Simulation summary

wurtzite GaN [P63mc], Ta on Ga's site, charge +1, spin 1/2, about Cs symmetry, nucleus: Ga with 4 N at 1.92 to 1.96 Å, 3.27 Å from the atom with the most spin, mean of 2 alike by PBEsol on HSE06 geometries (remark: the isotropic part lacks core polarization) => isotropic hf interaction constant a of ⁶⁹Ga 193 MHz, dipolar hyperfine coupling T(⁶⁹Ga) (A∥ = A$_{iso}$ + 2T) 4.44 MHz
ligand substitution in aqueous medium ([Mo(OH)$_{4}$(H$_{2}$O)$_{2}$] + C$_{4}$H$_{6}$O$_{6}$ ⇄ [Mo(C$_{4}$H$_{3}$O$_{6}$)(OH)(H$_{2}$O)$_{2}$] + 3 H$_{2}$O), ligand, in any protonation state: L-tartrate by LC-ωPBE-D3(BJ)/SMD//B3LYP-D4 with no outer waters (remark: not checked against measurements, and ωB97M-V/SMD's mean absolute error on binding constants is 9.3 log units) => logarithmic equilibrium constant log K at 25 °C 13.0
β-Si3N4(0001) with 6.0 NH2 and 6.0 NH per nm², etch step (*N)2(*NH)Si(SH) + HCl(g) → (*N)2(*NH)SiCl + H2S(g) (HCl replacing SH), 1.50 nm² cell by HSE06-D3(BJ)//r2SCAN+rVV10 with a ωB97M-V cluster correction (remark: r2SCAN+rVV10 missed its lab check on barriers; a higher saddle may lie on the way; a lower path may exist; a proton is already shared or passed in the adsorbed state; the saddle may be that of another motion) => reaction barrier measured from the adsorbed initial state 2.32 eV
reaction of the SiCN model cluster Si(CH$_{3}$)$_{3}$-NHSiH$_{3}$ with two molecules of HF in water that breaks the Si–N bond, 3 further explicit waters, etchant at 1 mol/L, its parts already together, associative path by ωB97M-V/SMD//B3LYP-D4 (remark: this method missed its lab check; ωB97M-V's Si-N barriers are far below those from measured etch rates) => gas-phase electronic term ΔE‡_gas of the Gibbs energy of activation at 25 °C 11.3 kJ mol⁻¹, continuum solvation contribution to ΔG‡ at 25 °C -40.7 kJ mol⁻¹, ΔZPE term of the free-energy barrier ΔG‡ at 25 °C 10.1 kJ mol⁻¹, thermal enthalpy contribution to the Gibbs free energy of activation at 25 °C 2.8 kJ mol⁻¹, entropy term (-TΔS) of the free energy barrier at 25 °C 48.1 kJ mol⁻¹
insertion channel of the gas-phase SiH$_{2}$ + IrH(PF$_{3}$)$_{4}$ reaction leading to Ir(SiH$_{3}$)(PF$_{3}$)$_{4}$ by ωB97M-V on a saddle from the learned potential OrbMol-v2 (remark: not checked against measurements; DFT didn't confirm this saddle) => saddle-point electronic energy on the singlet PES relative to the reactant asymptote 48.4 kJ mol⁻¹
clean Pt(111), C atom (bonded to 3 H and Si; one of 3 alike) of intact adsorbed SiMe3(NMe2), coverage 0.94 per nm² by RPBE ΔSCF on r2SCAN+rVV10 geometries (remark: not checked against measurements) => core-level C 1s binding-energy shift (relative to C bonded to 3 H and Si in gaseous SiMe3(NMe2), after adding the adsorbate-free surface's work function) -0.44 eV
β-Ga$_{2}$O$_{3}$(010) (clean surface), etch step *Ga + *OH + HF(g) → *Ga-F + H2O(g) (HF turning OH into H2O; once the site has reacted with 1 HF), 1.37 nm² cell by transition-state theory on HSE06-D3(BJ)//r2SCAN+rVV10 (remark: not checked against measurements; the products lie above the transition state; the surface is metastable, as it has a lower form) => log10 of the forward rate per vacant site (s⁻¹) from the gas at a reactant partial pressure of 1 Torr and 250 °C 4.4, log10 of the forward rate per vacant site (s⁻¹) from the gas at a reactant partial pressure of 1 Torr and 600 °C 3.7
bare monoclinic HfO2(-111), surface Hf atom (bonded to 6 O, and to O of the adsorbate; 1.4 Å below the adsorbate-free surface's top heavy atom) beside adsorbed atomic O, coverage 0.76 per nm² by r2SCAN ΔSCF on r2SCAN+rVV10 geometries (remark: its lab check passed, but had no case like this; its calibration, in a metal, may not carry over; less sure for a transition metal in a compound) => Hf 4f7/2 BE (vs. E$_{vac}$ of the adsorbate-free surface, one-point calibration to experiment) 21.86 eV
clean W(110), C atom (bonded to H, 2 C and Ru, and to W of the surface; one of 2 alike) of intact adsorbed RuCp2, coverage 0.88 per nm² by r2SCAN+rVV10 (remark: partly dissociated, with a bond stretched by over 18%) => C–H bond length 1.09 Å, shortest C–C bond 1.52 Å, max. C-C bond distance 1.57 Å, C–Ru bond length 2.25 Å, C(adsorbate)-W(surface) bond distance 2.36 Å, height relative to the topmost heavy atom of the surface before adsorption 2.3 Å
InGaZnO$_{4}$ [P2/m], Sn–W complex ($\mathrm{Sn_{In}}$–$\mathrm{W_{In}}$), with its cations ordered, on the In site with 6 O neighbours at a mean 2.19 Å and the In site with 6 O neighbours at a mean 2.19 Å, net spin 1 μB at charge +3 and 2 μB at charge +2, in a metastable form at charge +2 by r2SCAN + one-dimensional multiphonon theory with HSE06 coupling (remark: the pair isn't bound at some charges; from an extrapolated curve; such values missed their lab check badly, and real capture can be far faster) => direct nonradiative multiphonon electron capture cross section at T = 300 K, initial charge state +3 4.9e-15 cm²
scission of surface-bound CHNH$_{2}$ into surface-bound NH$_{2}$ and CH on the Si/Ti termination of Ti$_{5}$Si$_{3}$(0001) by rev-vdW-DF2 (remark: the program warned about an electronic state) => carbon-nitrogen distance in the activated complex (bond being broken) 2.05 Å, rigid-slab imaginary frequency at the first-order saddle point, given as a positive number 395 1/cm, total net Bader charge of the adsorbed species in the TS geometry -1.22 e, zero-point energy correction to the forward activation energy -0.12 eV
clean Ir(111), ordered monolayer of the alcohol C4H10O (R-OH → RO* + ½ H2, R = butyl), 5.24 molecules per nm², 1 per cell by rev-vdW-DF2 (remark: not checked against measurements) => φ (uncoated substrate) 5.79 eV
hydroxylated monoclinic ZrO2(001), with 7.5 bridging OH per nm², band of the bend of OH bonded to two Zr (the highest in wavenumber of 3 such; 2 modes per cell) at the reacting site before the step O-H* + HfCl4 → O-HfCl3* + HCl, 1.1 nm² cell by r2SCAN+rVV10 (remark: such values missed their lab check in r2SCAN+rVV10) => intensity-weighted band center in the harmonic approximation 1034 1/cm, harmonic band position after H → D exchange 750 1/cm
amorphous In-Zn oxide (In:Zn = 2:1), In atom (bonded to 5 O; 3.64 Å from the defect) at interstitial H (charge +1; as a hydroxyl; nearest metals Zn at 2.4 Å, In at 2.6 Å, Zn at 2.8 Å, In at 2.9 Å and In at 2.9 Å) by LAK on r2SCAN geometries (remark: such values missed their lab check, which had only other elements; a learned potential made the glass) => ¹¹⁵In quadrupolar coupling constant C_Q 340 MHz
reaction Rh(cyclo[CCH2CH2CHCHCH2CH2CH])(Cp)* → Rh(Cp)* + cyclo[CCH2CH2CHCHCH2CH2CH]* on Rh(100) by rev-vdW-DF2 (remark: the barrier may be too low, as DFT didn't follow the whole path; the barrier may be far too high, as the path may not begin at the reactant's lowest pose) => rhodium-carbon distance in the activated complex (bond being broken) 2.61 Å, rigid-slab imaginary frequency at the first-order saddle point, given as a positive number 81 1/cm, total net Bader charge of the adsorbed species in the TS geometry -0.26 e, zero-point energy correction to the forward activation energy -0.07 eV
clean Ag(111), ordered monolayer of the phosphonic acid C4H11O3P (R-PO(OH)2 → RPO3* + H2, R = butyl), 3.47 molecules per nm², 1 per cell by optB88-vdW on rev-vdW-DF2 geometries (remark: not checked against measurements; noisy by about 0.05 eV) => φ (uncoated substrate) 4.77 eV